Calculated properties

compound & space group & functional & mean distance from Li to its 4 nearest neighbours [Å] & mean distance from Na to its 4 nearest neighbours [Å] \\
\hline
TaLiNa$_{2}$SSe$_{3}$ & Cm, no. 8 & r2SCAN meta-GGA & 2.580 & 2.918 \\